First-principles data

Task: estimate the ωB97M-V//PBE0-D3(BJ) result for the gas-phase reaction WOF4 + H2 → W(O)HF3 + HF (remark: not checked against measurements).
Answer: enthalpy of activation at 298 K (one step, relative to separated reactants) 163.7 kJ mol⁻¹, one-step free-energy barrier at T = 298 K and p = 1 bar, measured from the isolated reactants 196 kJ mol⁻¹, one-step free-energy barrier at T = 500 K and p = 1 bar, measured from the isolated reactants 220 kJ mol⁻¹ and one-step free-energy barrier at T = 700 K and p = 1 bar, measured from the isolated reactants 244 kJ mol⁻¹

Q: What does LAK on r²SCAN geometries give for an O atom (bonded to 4 In; 3.01 Å from the defect) at an O vacancy holding two H (charge +2; as one H on metal and a hydroxyl; the missing O was bonded to 4 In; nearest metals In at 2.1 Å, In at 2.5 Å, In at 2.8 Å, In at 2.9 Å and In at 3.5 Å) in In2O3 in the amorphous phase (remark: such values missed their lab check; a learned potential made the glass)?
A: The ¹⁷O NMR quadrupolar coupling parameter C_Q is 0.95 MHz.

Q: What does rev-vdW-DF2 give for SiClF3* on the Si-terminated hexagonal MoSi2(10-11) surface?
A: The vibrational zero-point energy change accompanying adsorption is 0.02 eV, the Bader charge on the adsorbate (net) is -0.05 e, the ΔΦ upon adsorption (1 adsorbate per 1.07 nm²) is 0.01 eV and the ω_max of the adsorbate (harmonic) is 965 cm-1.

Task: estimate the r²SCAN with HSE06 band edges result for interstitial Al in β-gallium sesquioxide (space group C2/m) (at the chemical-potential limit giving the lowest formation energy, Δμ(Al) = -3.22 eV (elemental reference)) (remark: a lower state may be missing; an unsure finite-size correction; not checked against measurements).
Answer: ΔE_f(q = +3) with the Fermi energy at the VBM -6.13 eV and energy of defect formation with the Fermi level at the gap centre 0.16 eV

Task: estimate the HSE06 on r²SCAN geometries result for an In atom (bonded to 4 O at 2.03 to 2.18 Å) in amorphous In-Zn-O with In:Zn = 2:1 (quenched, defect-free, sample ID 1) (remark: such values missed their lab check, which had only other elements; a learned potential made the glass).
Answer: ¹¹⁵In NQCC (C_Q) -304 MHz

Q: What does r2SCAN give for a vacancy of O in Cu2O (space group Pn-3m) (charge 0, atom: Cu with 1 O at 1.94 Å and 3 Cu at 2.43 to 2.44 Å, 1.5 Å from the defect) (remark: the vacancy's electrons may be shared out unevenly)?
A: The ground-state q_Bader(Cu) is 0.24 e and the Δq_Bader(Cu) relative to the pristine bulk is -0.31 e.

Task: estimate the ωB97M-V//r²SCAN+rVV10 result for the reaction Al(CH3)3(g) + H* → Al(CH3)2* + CH4(g) (exchange with a surface group; the molecule's C atom bonds to the surface group's H atom, and the rest of the molecule stays on the surface) at a surface Al atom on H-passivated AlN(0001) (0.75 ML H coverage, 1.00 nm² surface cell) (remark: not checked against measurements; other bonds change too).
Answer: E_act, measured from the start of the reaction coordinate 2.32 eV, transition state energy with respect to the isolated reactants 0.25 eV and reverse barrier from the adsorbed products 2.21 eV

Q: What does B3LYP-D4/C-PCM give for water-solvated GeH2F-GeH3 (reactant state, dash marks the bond to be attacked)?
A: The distance between the central Ge and the leaving Ge is 2.436 Å.

Task: estimate the r2SCAN result for interstitial Cr in t-zirconium(IV) oxide (remark: this charge state isn't settled).
Answer: chromium Bader net charge at a total defect charge of +6 2.13 e, chromium Bader net charge at a total defect charge of +5 1.96 e, chromium Bader net charge at a total defect charge of +4 1.94 e, chromium Bader net charge at a total defect charge of +3 1.75 e, chromium Bader net charge at a total defect charge of +2 1.48 e and chromium Bader net charge at a total defect charge of +1 1.18 e

Q: What does r2SCAN give for the Pd3Si-terminated Fe2P-type Pd2Si(0001) / 2.8 O atoms per nm² / Pd3Si2-terminated Fe2P-type Pd2Si(0001) junction (written bottom/top, close-packed rows ∥, the two leads aligned with each other) (remark: this method missed its lab check; an idealized interface; the parted faces rebuild; a lower structure may exist)?
A: The work of separation W_sep at the weakest plane is 2.53 J m-2.

Q: What does r²SCAN+rVV10 give for a free-standing (111) film of 8 cation layers cut from polar orthorhombic (Pca21) HfO2 (polar axis c, with 4 × (O replaced by 2 F) on each face per 45 Å² cell) (remark: not checked against measurements; the k-mesh can miss a band edge)?
A: The ionisation energy E_I on the P+ side is 6.64 eV, the IP on the negative side of the polarization is 9.00 eV, the electron affinity of the positive polar surface is 4.01 eV, the E_vac − E_CBM at the negative polar face is 6.37 eV and the calculated electronic band gap (counting any surface states) is 2.63 eV.

Task: estimate the rev-vdW-DF2 result for *Ti(C2H5)I3 → *Ti(C2H4)I3 + *H on Al3Ti(110) (Al-terminated) (remark: further bonds break past the saddle).
Answer: C-H bond length in the transition state (breaking bond) 1.63 Å, abs(ν_imag) at the TS, rigid slab 383 cm-1, q_ads(TS), net Bader charge -1.37 e and E_ZPE(TS) − E_ZPE(IS) -0.13 eV